AM05 run on (010)-oriented Ba2LaNbO6 surface (space group C2/m), t_film = 12.3 Å finished: ionization potential = 4.69 eV
DFT-PBE run on Na3Au3Sb2 (space group R-3m) finished: volume = 25.8 Å³ per atom
DFT-PBEsol run on (100)-oriented orthorhombic YMnO3 surface, t_film = 8.4 Å finished: largest spin moment on one atom = 3.055 μB
rVV10 run on NbWSe4 (space group P-6m2), neutral hydrogen interstitial, calculated in a cell of 24 atoms finished: density of states within about 0.4 eV of the Fermi level = 0.306 states/eV per atom